DFT results

## TaMoN in P4/nmm, Na substituting for Mo, 1 in 8
GGA-PBEsol results
substitution energy: 4.10 eV

## A15 Nb3Si, Re-on-Nb substitution, 1 out of 24
DFT-LDA results
remark: doubtful: it includes the strain energy of another functional's geometry
substitution energy: -0.32 eV

## Zr3AlC2 MAX phase, Si-on-C substitution, 1 out of 16
GGA-PBEsol results
substitution energy: 2.60 eV

## L12 ZrRh3, Na-on-Zr substitution, 1 out of 8
HSE06 hybrid DFT results
remark: doubtful
substitution energy: 5.03 eV